At the r2SCAN level, the (100) surface of Rh5Pt2 (I4/mmm) (6.7 Å film) shows a work function of 4.72 eV. According to r2SCAN+SOC, AlZnZr2(100) (I4/mmm, no. 139) (4.3 Å thin film) has a surface energy of 1.66 J/m2. At the HSE06 level, a neutral Ir self-interstitial (Ir(i)) in In3AgPdIrY3 (P3, no. 143) (27 atoms per supercell, pure elements as reference) (remark: doubtful: it includes the strain energy of another functional's geometry) shows a defect formation energy of 1.42 eV. At the PET-MAD-S 1.6 (machine-learned potential) level, AlRh2Ti(100) (I4/mmm, no. 139) (8.2 Å thin film) shows a surface energy of 2.11 J/m2. At the MACE-MPA-0 (machine-learned potential) level, Sc on the In site (Sc(In)) in InSb (P3m1, no. 156) (1 in every 18 substituted) shows a substitution energy of -0.39 eV. According to r2SCAN, a neutral Li monovacancy (V(Li)) (site 4 of 6) in TaLi3O4 (P2/c, no. 13) (48 atoms per supercell, pure elements as reference) has a defect formation energy of 5.17 eV. According to PBEsol, P substituting for N (site 1 of 7) in ZrTi5NbN7 (Cm) (1 in 21) has a substitution energy of 3.56 eV. According to PET-MAD-S 1.6 (machine-learned potential), Cs2AgAs (Cmcm) has a shear modulus (Hill average) of 9.32 GPa, a Young's modulus (Hill average) of 23.79 GPa, a Poisson's ratio (Hill average) of 0.277, a longitudinal speed of sound in a polycrystal of 2.445 km/s, a transverse speed of sound in a polycrystal of 1.359 km/s and an elastic Debye temperature of 135.3 K. According to OFR2, ScBa2O4(001) (I4/mmm, no. 139) (6.6 Å thin film) (remark: doubtful: it includes the strain energy of another functional's geometry) has a surface energy of 0.58 J/m2. At the MACE-MPA-0 (machine-learned potential) level, In2La4O(100) (I4/mmm, no. 139) (9.8 Å thin film) shows a surface energy of 0.66 J/m2. At the HSEsol level, RuHfPb2O6(100) (I4/m, no. 87) (8.5 Å thin film) shows an ionization energy of 5.70 eV. According to HSE06, AgAu5(100) (Cmmm, no. 65) (12.4 Å thin film) has a theoretical band gap of 0.00 eV.